Computed values

compound	space group	system	functional	remark	result	experiment
CaGa2Si2	P-3m1	-	DFT (r2SCAN)	doubtful: two programs disagree under PBEsol	average nearest-neighbor distance ⟨dNN⟩ 2.580 angstrom	-
AuAgIn3Sn	Pmm2	-	DFT-PBEsol	-	heat of formation -0.1 eV/atom	-
TaPd	P4/nmm	-	EAM (force field)	doubtful: it relaxed to a cell whose proportions differ from the given one's by over 8%	lowest zone-center optical phonon frequency (negative if imaginary) 114.3 cm⁻¹	-
columbite TiO2	-	-	PBEsol+DMFT	-	largest paramagnetic-state d-shell local moment at long times 0.000 Bohr magnetons; highest instantaneous on-site magnetic moment of the d electrons 1.156 Bohr magnetons	-
Mg6HgO7	R-3m	-	PET-MAD-S 1.6 (machine-learned potential)	-	atomic volume 10 Å³/atom	-
CaTiO3	R-3	using the CaZrO3 cell parameters	DFT-PBEsol	-	static dielectric constant ε0 29	unstrained CaTiO3 (Pnma): static permittivity 170 (ceramic, at 2 GHz)
Hf2ZrCN2	P3m1	uniaxial [11-20] strain of -1.5%	DFT (r2SCAN)	-	near-Fermi-level density of states (DOS, window half-width ≈ 0.2 eV) 0.260 states/eV per atom; strain-induced change in total energy 3.840 meV/atom; stress along the uniaxial loading direction (positive for tension) -6.746 GPa	-
CuAgZnGeS4	I-4	+2.25% shear strain between [110] and [001]	DFT-PBEsol	without LO-TO splitting	maximum zone-center phonon frequency (no LO-TO splitting) 362 cm⁻¹	-
NbMo3S2Se6	P3m1	-	DFT (LDA)	-	near-Fermi-level density of states (DOS, window half-width ≈ 0.4 eV) 0.233 states/eV per atom	-
P2SSe2	R-3m	-	rVV10	-	bulk modulus B0 44 GPa	-
Mo2Si	I4/mcm	-	hybrid DFT (HSE06)	-	atomic volume 14 Å³/atom	-
RbTlIn2Cl4	P2/m	+3.6% biaxial strain in the (010) plane	DFT-PBEsol	-	atomic volume 33 Å³/atom	-
Hf4SnPbAs6	I-42m	(100)-plane biaxial strain: +1.6%	SevenNet-l3i5 (machine-learned potential)	-	atomic volume 21 Å³/atom	-
BaCd2O3	Immm	-	DFT-PBEsol	doubtful	directional harmonic mean hole mass ⟨1/mh*⟩⁻¹ 0.847 m_0	-
KNbO3	Amm2	(001)-plane biaxial strain: +2.4%, cell clamped out of plane	DD-RSH-CAM	-	calculated E_gap 4.5 eV	-
CaLaIrZn	Amm2	-	PET-MAD-S 1.6 (machine-learned potential)	without LO-TO splitting	maximum zone-center phonon frequency (no LO-TO splitting) 195 cm⁻¹	-
La2ScCu	P4mm	-	N12	-	atomic volume 27 Å³/atom	-
K2HfH6	P-62m	(0001)-plane biaxial strain: +0.5%	hybrid DFT (HSE06)	-	calculated E_gap 4.9 eV	-
Al3N2Sb	P3m1	-	hybrid DFT (HSE06)	-	near-Fermi-level density of states (DOS, window half-width ≈ 0.2 eV) 0.144 states/eV per atom	-
zinc-blende MgSe	-	-	rSCAN	-	atomic volume 26 Å³/atom	-
Cs3Au2I	Immm	uniaxial [001] strain of -3%	hybrid DFT (HSE06)	-	calculated E_gap 3.3 eV	-
HfMnGa	I4mm	-	DFT-PBEsol	-	bulk modulus B0 161 GPa	-
YGaCO	R-3m	-	MACE-MPA-0 (machine-learned potential)	-	C44 62.80 GPa; polycrystalline Poisson's ratio ν (Hill average) 0.282; speed of sound (longitudinal, polycrystalline) 6.283 km/s; transverse elastic wave velocity in the polycrystal 3.461 km/s; Debye temperature from elastic wave velocities 480.5 K	-
GaAl3BAs5	R3m	(0001)-plane biaxial strain: +0.75%	hybrid DFT (HSE06)	-	calculated minimum direct band gap 0.908 eV; strain-induced change in total energy 1.274 meV/atom; ⟨σ∥⟩ (tension positive) 1.275 GPa	-